Calculated properties

PET-MAD predicts that the GdCoGe (010) surface in Pnma has a MLIP transition-state energy for NH₃ dissociation on MLIP-relaxed structures of -0.55 eV, an adsorption energy of intact NH₃ from a machine-learned potential, with geometries optimized by the same potential of -1.25 eV and a MLIP energy of adjacent coadsorbed NH₃ fragments (MLIP-relaxed structures) of -1.74 eV.
PET-MAD predicts that the ThZrAs (001) surface in I4/mmm has a MLIP transition-state energy for NH₃ dissociation on MLIP-relaxed structures of 0.00 eV, an adsorption energy of intact NH₃ from a machine-learned potential, with geometries optimized by the same potential of -0.75 eV and a MLIP energy of adjacent coadsorbed NH₃ fragments (MLIP-relaxed structures) of -2.36 eV.